First-principles data

According to rev-vdW-DF2, RhO(EtCp) adsorbed on Rh(100) (remark: a bond is so stretched that an adsorbate may be little more than its pieces) has a nearest-neighbor distance from adsorbate Rh to surface Rh of 2.58 Å, a shortest adsorbate-to-substrate C–Rh bond distance of 2.09 Å, a shortest adsorbate-to-substrate O–Rh bond distance of 1.90 Å, a longest intra-adsorbate C-C bond length of 1.52 Å, a Rh–H bond length in the adsorbate of 1.95 Å and a C–H bond length in the adsorbate of 1.15 Å.